First-principles data

formula; case; method; remark; stable charge q between the valence and conduction band edges of a-InGaZn4O7 [e]
interstitial In atom in the vicinity of the a-Al2O3/a-InGaZn4O7 interface; 6.4 Å into the amorphous InGaZn4O7 from interface 1, bonded to 5 O at charge +3; HISS; "one site in one model; shallow levels aren't counted; includes a wider rearrangement of the stack; the defect moves or rebonds away from this site"; 3
C substituting for O, with H added, near the a-HfO2/a-InGaZn4O7 interface; 6.2 Å from interface 1 on the amorphous InGaZn4O7 side; HISS; "one site in one model; shallow levels aren't counted; includes a wider rearrangement of the stack"; 7